First-principles data

B8As7P (space group P3m1); DFT-LDA (remark: doubtful: it includes the strain energy of another functional's geometry); excess enthalpy over a mechanical mixture of P63mc BP and P63mc BAs: 5.645 meV atom⁻¹